Computed values

## AgSi4As3 in P-43m, no. 215, temperature: 300, grain: 50
Boltzmann equation in PET-MAD, on a structure that the potential relaxed and DFT didn't results
average lattice thermal conductivity at 300 K from the Boltzmann transport equation with a machine-learned potential: 2.18 W/(m·K)
largest principal value of the lattice thermal conductivity tensor at 300 K (machine learning interatomic potential, phonon BTE): 2.18 W/(m·K)
smallest eigenvalue of κ_lat (ML potential, phonon BTE, T = 300 K): 2.18 W/(m·K)
κph anisotropy ratio (max/min, 300 K, MLFF + BTE): 1.00
orientation-averaged phonon thermal conductivity at 300 K excluding phonon-isotope scattering (BTE with MLIP force constants): 2.18 W/(m·K)
average phonon broadening relative to mode frequency at 300 K from the BTE with a machine-learning force field: 2.94 %

## Cs2BiSc5Te10 in C2/m, no. 12, temperature: 300
Boltzmann equation in PET-MAD, on a structure that the potential relaxed and DFT didn't results
average lattice thermal conductivity at 300 K from the Boltzmann transport equation with a machine-learned potential: 0.99 W/(m·K)
largest principal value of the lattice thermal conductivity tensor at 300 K (machine learning interatomic potential, phonon BTE): 1.56 W/(m·K)
smallest eigenvalue of κ_lat (ML potential, phonon BTE, T = 300 K): 0.47 W/(m·K)
κph anisotropy ratio (max/min, 300 K, MLFF + BTE): 3.35
orientation-averaged phonon thermal conductivity at 300 K excluding phonon-isotope scattering (BTE with MLIP force constants): 0.99 W/(m·K)
average phonon broadening relative to mode frequency at 300 K from the BTE with a machine-learning force field: 2.47 %

## CrV2SiO10 in P-4, no. 81, temperature: 300
Boltzmann equation in PET-MAD, on a structure that the potential relaxed and DFT didn't results
average lattice thermal conductivity at 300 K from the Boltzmann transport equation with a machine-learned potential: 4.79 W/(m·K)
largest principal value of the lattice thermal conductivity tensor at 300 K (machine learning interatomic potential, phonon BTE): 6.26 W/(m·K)
smallest eigenvalue of κ_lat (ML potential, phonon BTE, T = 300 K): 1.85 W/(m·K)
κph anisotropy ratio (max/min, 300 K, MLFF + BTE): 3.39
orientation-averaged phonon thermal conductivity at 300 K excluding phonon-isotope scattering (BTE with MLIP force constants): 4.80 W/(m·K)
average phonon broadening relative to mode frequency at 300 K from the BTE with a machine-learning force field: 2.01 %

## ordered Sr0.5Ca0.5O in R-3m, no. 166, temperature: 300, grain: 20
Boltzmann equation in PET-MAD, on a structure that the potential relaxed and DFT didn't results
average lattice thermal conductivity at 300 K from the Boltzmann transport equation with a machine-learned potential: 8.14 W/(m·K)
largest principal value of the lattice thermal conductivity tensor at 300 K (machine learning interatomic potential, phonon BTE): 8.32 W/(m·K)
smallest eigenvalue of κ_lat (ML potential, phonon BTE, T = 300 K): 7.79 W/(m·K)
κph anisotropy ratio (max/min, 300 K, MLFF + BTE): 1.07
orientation-averaged phonon thermal conductivity at 300 K excluding phonon-isotope scattering (BTE with MLIP force constants): 8.19 W/(m·K)
average phonon broadening relative to mode frequency at 300 K from the BTE with a machine-learning force field: 2.58 %

## AgFeGe2O6 in C2/c, no. 15, temperature: 300
Boltzmann equation in PET-OMat, on a structure that the potential relaxed and DFT didn't results
average lattice thermal conductivity at 300 K from the Boltzmann transport equation with a machine-learned potential: 1.96 W/(m·K)
largest principal value of the lattice thermal conductivity tensor at 300 K (machine learning interatomic potential, phonon BTE): 2.20 W/(m·K)
smallest eigenvalue of κ_lat (ML potential, phonon BTE, T = 300 K): 1.65 W/(m·K)
κph anisotropy ratio (max/min, 300 K, MLFF + BTE): 1.34
orientation-averaged phonon thermal conductivity at 300 K excluding phonon-isotope scattering (BTE with MLIP force constants): 1.96 W/(m·K)
average phonon broadening relative to mode frequency at 300 K from the BTE with a machine-learning force field: 3.76 %

## Mg3VO4 in Pm-3m, no. 221, temperature: 300
Boltzmann equation in PET-OMat, on a structure that the potential relaxed and DFT didn't results
remark: without scattering by spins
average lattice thermal conductivity at 300 K from the Boltzmann transport equation with a machine-learned potential: 26.93 W/(m·K)
largest principal value of the lattice thermal conductivity tensor at 300 K (machine learning interatomic potential, phonon BTE): 26.93 W/(m·K)
smallest eigenvalue of κ_lat (ML potential, phonon BTE, T = 300 K): 26.93 W/(m·K)
κph anisotropy ratio (max/min, 300 K, MLFF + BTE): 1.00
orientation-averaged phonon thermal conductivity at 300 K excluding phonon-isotope scattering (BTE with MLIP force constants): 27.92 W/(m·K)
a-axis lattice thermal conductivity at 300 K (BTE, machine-learned potential): 26.93 W/(m·K)

## SnV2O4F2 in C2/m, no. 12, temperature: 300
Boltzmann equation in PET-OMat, on a structure that the potential relaxed and DFT didn't results
average lattice thermal conductivity at 300 K from the Boltzmann transport equation with a machine-learned potential: 12.46 W/(m·K)
largest principal value of the lattice thermal conductivity tensor at 300 K (machine learning interatomic potential, phonon BTE): 20.34 W/(m·K)
smallest eigenvalue of κ_lat (ML potential, phonon BTE, T = 300 K): 7.17 W/(m·K)
κph anisotropy ratio (max/min, 300 K, MLFF + BTE): 2.84
orientation-averaged phonon thermal conductivity at 300 K excluding phonon-isotope scattering (BTE with MLIP force constants): 12.56 W/(m·K)
average phonon broadening relative to mode frequency at 300 K from the BTE with a machine-learning force field: 1.56 %

## copper(II) oxide (CuO) in P42/mmc, no. 131, temperature: 300
Boltzmann equation in PET-OMat, on a structure that the potential relaxed and DFT didn't results
average lattice thermal conductivity at 300 K from the Boltzmann transport equation with a machine-learned potential: 27.59 W/(m·K)
largest principal value of the lattice thermal conductivity tensor at 300 K (machine learning interatomic potential, phonon BTE): 29.50 W/(m·K)
smallest eigenvalue of κ_lat (ML potential, phonon BTE, T = 300 K): 23.77 W/(m·K)
κph anisotropy ratio (max/min, 300 K, MLFF + BTE): 1.24
orientation-averaged phonon thermal conductivity at 300 K excluding phonon-isotope scattering (BTE with MLIP force constants): 28.16 W/(m·K)
average phonon broadening relative to mode frequency at 300 K from the BTE with a machine-learning force field: 1.46 %
lab value: CuO (C2/c): thermal conductivity 17.7 W/(m K) (ceramic, 311 K, bulk density 6.76 g/cm3)

## KFePtO4 in P2/m, temperature: 300
Boltzmann equation in PET-OMat, on a structure that the potential relaxed and DFT didn't results
average lattice thermal conductivity at 300 K from the Boltzmann transport equation with a machine-learned potential: 8.86 W/(m·K)
largest principal value of the lattice thermal conductivity tensor at 300 K (machine learning interatomic potential, phonon BTE): 16.75 W/(m·K)
smallest eigenvalue of κ_lat (ML potential, phonon BTE, T = 300 K): 2.12 W/(m·K)
κph anisotropy ratio (max/min, 300 K, MLFF + BTE): 7.89
orientation-averaged phonon thermal conductivity at 300 K excluding phonon-isotope scattering (BTE with MLIP force constants): 8.93 W/(m·K)
average phonon broadening relative to mode frequency at 300 K from the BTE with a machine-learning force field: 2.02 %

## Cu6ThO8 in Fm-3m, no. 225, temperature: 300, grain: 50
Boltzmann equation in PET-MAD, on a structure that the potential relaxed and DFT didn't results
average lattice thermal conductivity at 300 K from the Boltzmann transport equation with a machine-learned potential: 9.76 W/(m·K)
largest principal value of the lattice thermal conductivity tensor at 300 K (machine learning interatomic potential, phonon BTE): 9.76 W/(m·K)
smallest eigenvalue of κ_lat (ML potential, phonon BTE, T = 300 K): 9.76 W/(m·K)
κph anisotropy ratio (max/min, 300 K, MLFF + BTE): 1.00
orientation-averaged phonon thermal conductivity at 300 K excluding phonon-isotope scattering (BTE with MLIP force constants): 9.86 W/(m·K)
average phonon broadening relative to mode frequency at 300 K from the BTE with a machine-learning force field: 1.77 %

## ZnGe2Se in R3m, no. 160, temperature: 300, grain: 20
Boltzmann equation in PET-MAD, on a structure that the potential relaxed and DFT didn't results
average lattice thermal conductivity at 300 K from the Boltzmann transport equation with a machine-learned potential: 18.57 W/(m·K)
largest principal value of the lattice thermal conductivity tensor at 300 K (machine learning interatomic potential, phonon BTE): 19.39 W/(m·K)
smallest eigenvalue of κ_lat (ML potential, phonon BTE, T = 300 K): 16.93 W/(m·K)
κph anisotropy ratio (max/min, 300 K, MLFF + BTE): 1.15
orientation-averaged phonon thermal conductivity at 300 K excluding phonon-isotope scattering (BTE with MLIP force constants): 19.85 W/(m·K)
average phonon broadening relative to mode frequency at 300 K from the BTE with a machine-learning force field: 0.79 %

## K3AgBa4Zr4Nb4O24 in P-43m, no. 215, temperature: 300
Boltzmann equation in PET-MAD, on a structure that the potential relaxed and DFT didn't results
average lattice thermal conductivity at 300 K from the Boltzmann transport equation with a machine-learned potential: 3.65 W/(m·K)
largest principal value of the lattice thermal conductivity tensor at 300 K (machine learning interatomic potential, phonon BTE): 3.65 W/(m·K)
smallest eigenvalue of κ_lat (ML potential, phonon BTE, T = 300 K): 3.65 W/(m·K)
κph anisotropy ratio (max/min, 300 K, MLFF + BTE): 1.00
orientation-averaged phonon thermal conductivity at 300 K excluding phonon-isotope scattering (BTE with MLIP force constants): 3.66 W/(m·K)
average phonon broadening relative to mode frequency at 300 K from the BTE with a machine-learning force field: 3.96 %

## RbMo2F7 in I4/mmm, temperature: 300
Boltzmann equation in PET-MAD, on a structure that the potential relaxed and DFT didn't results
average lattice thermal conductivity at 300 K from the Boltzmann transport equation with a machine-learned potential: 2.92 W/(m·K)
largest principal value of the lattice thermal conductivity tensor at 300 K (machine learning interatomic potential, phonon BTE): 3.86 W/(m·K)
smallest eigenvalue of κ_lat (ML potential, phonon BTE, T = 300 K): 1.05 W/(m·K)
κph anisotropy ratio (max/min, 300 K, MLFF + BTE): 3.66
orientation-averaged phonon thermal conductivity at 300 K excluding phonon-isotope scattering (BTE with MLIP force constants): 2.94 W/(m·K)
average phonon broadening relative to mode frequency at 300 K from the BTE with a machine-learning force field: 2.94 %

## strontium fluoroberyllate (SrBeF4) in I41/a, no. 88, temperature: 300
Boltzmann equation in PET-MAD, on a structure that the potential relaxed and DFT didn't results
average lattice thermal conductivity at 300 K from the Boltzmann transport equation with a machine-learned potential: 2.81 W/(m·K)
largest principal value of the lattice thermal conductivity tensor at 300 K (machine learning interatomic potential, phonon BTE): 3.15 W/(m·K)
smallest eigenvalue of κ_lat (ML potential, phonon BTE, T = 300 K): 2.13 W/(m·K)
κph anisotropy ratio (max/min, 300 K, MLFF + BTE): 1.48
orientation-averaged phonon thermal conductivity at 300 K excluding phonon-isotope scattering (BTE with MLIP force constants): 2.81 W/(m·K)
average phonon broadening relative to mode frequency at 300 K from the BTE with a machine-learning force field: 3.50 %

## NaFe2AuO4 in P-3m1, no. 164, temperature: 300, grain: 50
Boltzmann equation in PET-OMat, on a structure that the potential relaxed and DFT didn't results
average lattice thermal conductivity at 300 K from the Boltzmann transport equation with a machine-learned potential: 9.57 W/(m·K)
largest principal value of the lattice thermal conductivity tensor at 300 K (machine learning interatomic potential, phonon BTE): 12.23 W/(m·K)
smallest eigenvalue of κ_lat (ML potential, phonon BTE, T = 300 K): 4.26 W/(m·K)
κph anisotropy ratio (max/min, 300 K, MLFF + BTE): 2.87
orientation-averaged phonon thermal conductivity at 300 K excluding phonon-isotope scattering (BTE with MLIP force constants): 9.59 W/(m·K)
average phonon broadening relative to mode frequency at 300 K from the BTE with a machine-learning force field: 1.96 %

## K2YHf2O2N3 in R-3m, no. 166, temperature: 300
Boltzmann equation in PET-MAD, on a structure that the potential relaxed and DFT didn't results
average lattice thermal conductivity at 300 K from the Boltzmann transport equation with a machine-learned potential: 7.94 W/(m·K)
largest principal value of the lattice thermal conductivity tensor at 300 K (machine learning interatomic potential, phonon BTE): 10.87 W/(m·K)
smallest eigenvalue of κ_lat (ML potential, phonon BTE, T = 300 K): 2.06 W/(m·K)
κph anisotropy ratio (max/min, 300 K, MLFF + BTE): 5.27
orientation-averaged phonon thermal conductivity at 300 K excluding phonon-isotope scattering (BTE with MLIP force constants): 8.02 W/(m·K)
average phonon broadening relative to mode frequency at 300 K from the BTE with a machine-learning force field: 1.82 %